DFT (r2SCAN) gives GeSi (P-6m2, #187) a ΔEf of 0.03 eV per atom.
DFT (r2SCAN) predicts that antiperovskite Fe3RhN has a ΔEf of -0.14 eV per atom.
r2SCAN+rVV10 predicts that Cs7Sr4Ta6O20 (I4/mmm, #139) has a ΔEf of -2.84 eV per atom.
hybrid DFT (HSE06) predicts that Hg35CdO35(O3) (P1, #1) has a ΔEf of -0.26 eV per atom.
hybrid DFT (HSE06) gives ZnAl2SiAs4 (P2221, #17) a ΔEf of -0.43 eV per atom.
DFT (r2SCAN) gives WFeAl4 (P4/mmm, #123) a ΔEf of -0.08 eV per atom.
r2SCAN+rVV10 predicts that NiNb3F18 (R-3, #148) has a ΔEf of -3.09 eV per atom.
DFT (r2SCAN) predicts that Ag2Hg2SiSe3S2 (P1) has a ΔEf of -0.33 eV per atom.
DFT (r2SCAN) gives Ti9In4C6 (P-3m1) a ΔEf of -0.83 eV per atom.
HSEsol gives HgOS (P63, #173) a ΔEf of -0.68 eV per atom.
DFT (r2SCAN) predicts that Hg3BeS4 (I-42m, #121) has a ΔEf of -0.44 eV per atom.
DFT (r2SCAN) predicts that ScTiN (R-3m, #166) has a ΔEf of -1.36 eV per atom.